First-principles data

Formula  Symmetry  System  Functional  Remark  Result
MnInAl  Fmmm, No. 69  Al-site Ge, 25% Ge  DFT (r2SCAN)  -  density of electronic states g(E) within roughly 0.4 eV on either side of the Fermi level 0.500 states/eV per atom; spin polarization ratio near the Fermi energy -17.67 %; total spin magnetic moment of the cell 9.137 μB; largest on-site spin moment 2.582 μB
Ti3Co3Ge2Si  P3  neutral Ge vacancy (next to 3 Co and 6 Ti), 27-atom cell  DFT-PBEsol  -  density of electronic states g(E) within roughly 0.4 eV on either side of the Fermi level 0.703 states/eV per atom
ZrTi5  P-6m2, No. 187  Zr-site Ta, 1 in 4  AM05  -  density of electronic states g(E) within roughly 0.4 eV on either side of the Fermi level 1.239 states/eV per atom
Ti3CN2  C2/m, No. 12  -  DFT (r2SCAN)  -  density of electronic states g(E) within roughly 0.4 eV on either side of the Fermi level 0.332 states/eV per atom
MoN  P63/mmc, No. 194  -  rSCAN  -  density of electronic states g(E) within roughly 0.4 eV on either side of the Fermi level 0.385 states/eV per atom
NbSnS3Se  Cm, No. 8  -  r2SCAN+D3(BJ)  -  density of electronic states g(E) within roughly 0.4 eV on either side of the Fermi level 0.242 states/eV per atom
Sn2Si6C7Ge  P3m1, No. 156  -  DFT-PBEsol  -  density of electronic states g(E) within roughly 0.4 eV on either side of the Fermi level 0.116 states/eV per atom
ordered NiGe0.25Si0.75  Pm, No. 6  neutral Si-on-Ge antisite defect, 32-atom cell  r2SCAN+rVV10  -  density of electronic states g(E) within roughly 0.4 eV on either side of the Fermi level 0.285 states/eV per atom
Nb2Cr2CN  P4mm, No. 99  N-site Cl, 1 in 4  DFT (r2SCAN)  -  density of electronic states g(E) within roughly 0.4 eV on either side of the Fermi level 0.477 states/eV per atom
Li2Si  R-3m, No. 166  neutral Si vacancy defect, 24-atom cell  DFT (r2SCAN)  -  density of electronic states g(E) within roughly 0.4 eV on either side of the Fermi level 0.251 states/eV per atom
HfTa3C4  Pm-3m  neutral Hf-on-Ta antisite, 32-atom cell  LAK  doubtful  density of electronic states g(E) within roughly 0.4 eV on either side of the Fermi level 0.286 states/eV per atom
PtNiGeSi  Pmn21  Pb substituting for Pt, 1 in 8  DFT-PBEsol  -  density of electronic states g(E) within roughly 0.4 eV on either side of the Fermi level 0.358 states/eV per atom
TiCu6Al  Pmm2, No. 25  -  DFT (r2SCAN)  -  density of electronic states g(E) within roughly 0.4 eV on either side of the Fermi level 0.430 states/eV per atom
MoSi3C4  P3m1  -  DFT-PBEsol  -  density of electronic states g(E) within roughly 0.4 eV on either side of the Fermi level 0.230 states/eV per atom
SrCo2P2  I4/mmm, No. 139  neutral Co vacancy defect, 25-atom cell  DFT-PBEsol  doubtful: the average over energy may be far from the value at the Fermi level itself, and can even change the other way  density of electronic states g(E) within roughly 0.4 eV on either side of the Fermi level 0.687 states/eV per atom
Ge2InSbTe5  P3m1, No. 156  -  r2SCAN+rVV10  -  density of electronic states g(E) within roughly 0.4 eV on either side of the Fermi level 0.273 states/eV per atom
Hf2ZrTiSi4  Pm, No. 6  -  DFT-PBEsol  -  density of electronic states g(E) within roughly 0.4 eV on either side of the Fermi level 0.325 states/eV per atom
CaNiH3  Pm-3m  -  DFT (r2SCAN)  doubtful  density of electronic states g(E) within roughly 0.4 eV on either side of the Fermi level 0.188 states/eV per atom
ordered TiSi0.5Ge0.5  Pmma, No. 51  Si-site Sb, 25% Sb  DFT (r2SCAN)  -  density of electronic states g(E) within roughly 0.4 eV on either side of the Fermi level 0.573 states/eV per atom
Sn2Si2Ge3C  Cm, No. 8  -  DFT-PBE  -  density of electronic states g(E) within roughly 0.4 eV on either side of the Fermi level 0.214 states/eV per atom; maximum zone-centre vibrational frequency of the computational cell 509.4 1/cm
Ga2Al2AsSb3  R3m, No. 160  -  DFT (LDA)  doubtful  density of electronic states g(E) within roughly 0.4 eV on either side of the Fermi level 0.039 states/eV per atom
Pt3PdSi4  Pm, No. 6  -  DFT (r2SCAN)  -  density of electronic states g(E) within roughly 0.4 eV on either side of the Fermi level 0.249 states/eV per atom
Ag2CuAl2  Immm  neutral Cu-on-Al antisite, 35-atom cell  DFT (LDA)  -  density of electronic states g(E) within roughly 0.4 eV on either side of the Fermi level 0.299 states/eV per atom
ordered Ta0.25Nb0.75  Fm-3m, No. 225  -  DFT (r2SCAN)  -  density of electronic states g(E) within roughly 0.4 eV on either side of the Fermi level 1.333 states/eV per atom